DFT results

When Ag2Sb2SeTe3 in I4/mmm is calculated with PBEsol (remark: doubtful: the cell and its end members may not have kept one structure), the ΔH_mix relative to AgSbTe2 (P4/mmm) and AgSbSe2 (P4/mmm) is 5.364 meV atom⁻¹.